Zr6NbBi2 (P-62m) was studied in r²SCAN, where its Zr 4d orbital occupancy per atom equals 3.1, its Zr 4d-band center vs. E_F (occupied states) equals -1.65 eV, its Nb 4d orbital occupancy per atom equals 4.5, its Nb 4d-band center vs. E_F (occupied states) equals -1.82 eV, its Bi 6s orbital occupancy per atom equals 1.6 and its Bi 6s-band center vs. E_F (occupied states) equals -11.75 eV.
Dion–Jacobson layered perovskite CsLaNb2O7 was studied in r²SCAN, where its Nb 4d orbital occupancy per atom equals 2.5, its centre of gravity of the occupied Nb 4d states with respect to the top of the valence band equals -3.79 eV, its O 2p orbital occupancy per atom equals 4.9 and its centre of gravity of the occupied O 2p states with respect to the top of the valence band equals -2.33 eV.
Within r²SCAN, full-Heusler Rh2HfIn is found to have an In 5p orbital occupancy per atom of 2.3 and an In 5p-band center vs. E_F (occupied states) of -3.78 eV.
Within r²SCAN, Y3Zr2NbN6 (C2/m) is found to have an Y 4d orbital occupancy per atom of 1.6, an Y 4d-band center vs. E_F (occupied states) of -3.94 eV, a Zr 4d orbital occupancy per atom of 2.3, a Zr 4d-band center vs. E_F (occupied states) of -4.28 eV, a Nb 4d orbital occupancy per atom of 3.4 and a Nb 4d-band center vs. E_F (occupied states) of -3.54 eV.
Within r²SCAN, FeCo2Rh9 (P4/mmm) is found to have a Fe 3d orbital occupancy per atom of 6.4, a Fe 3d-band center vs. E_F (occupied states) of -3.54 eV, a Co 3d orbital occupancy per atom of 7.5, a Co 3d-band center vs. E_F (occupied states) of -3.13 eV, a Rh 4d orbital occupancy per atom of 8.2 and a Rh 4d-band center vs. E_F (occupied states) of -2.92 eV.
Within r²SCAN, PuRh3C (Pm-3m) is found to have a Pu 6d orbital occupancy per atom of 2.3, a Pu 6d-band center vs. E_F (occupied states) of -3.68 eV, a Pu 5f orbital occupancy per atom of 5.3, a Pu 5f-band center vs. E_F (occupied states) of -1.26 eV, a Rh 4d orbital occupancy per atom of 8.1 and a Rh 4d-band center vs. E_F (occupied states) of -3.13 eV.
Y3MgAgAu2In2 (Amm2) was studied in r²SCAN, where its In 5s orbital occupancy per atom equals 1.3, its In 5s-band center vs. E_F (occupied states) equals -5.86 eV, its In 5p orbital occupancy per atom equals 2.6 and its In 5p-band center vs. E_F (occupied states) equals -2.46 eV.
Within r²SCAN, LaMg3Co8 (R3m) is found to have a La 5d orbital occupancy per atom of 3.1, a La 5d-band center vs. E_F (occupied states) of -2.59 eV, a La 4f orbital occupancy per atom of 0.3, a La 4f-band center vs. E_F (occupied states) of -1.62 eV, a Co 3d orbital occupancy per atom of 7.8 and a Co 3d-band center vs. E_F (occupied states) of -2.47 eV.